CdZn3S2Se2 in P3m1 (-3.6% biaxial strain in the (0001) plane, other dimensions held) was studied in LDA, where its hole conductivity effective mass (directional harmonic mean) equals 0.276 m₀.
Within PET-OMat-S (machine-learned potential), TaRuN2 in P-6m2 is found to have a formation enthalpy of -0.15 eV/atom.
Within PBEsol, MnFe2Co3Ni6 in Pmm2 is found to have a volume of 10.6 Å3/atom.
Ni4GeSi in Pmn21 (-1% uniaxial strain along [010]) was studied in PBE, where its DOS within ~0.4 eV of EF equals 0.448 states/eV per atom.
SiGe2N4 in I-42d (-1% biaxial strain in the (001) plane) was studied in PBEsol, where its computed E_gap equals 2.73 eV.
Within vdW-DF2, Mg2PI in R3m is found to have an elastic modulus C13 of 7.18 GPa, an elastic modulus C33 of 27.95 GPa and an elastic modulus C44 of 3.16 GPa.
Within HSEsol, MoV3O8 in C2/m is found to have a magnetization M of 0.42 Bohr magnetons per atom.
NaLi2CuTiSe4 in P-42m (-3% biaxial strain in the (001) plane, other dimensions held) was studied in PBE, where its average nearest-neighbor distance equals 2.479 Å, its shortest Li–neighbor distance in the first coordination shell equals 2.565 Å and its longest Li–X distance (X = first-shell neighbor) equals 2.565 Å.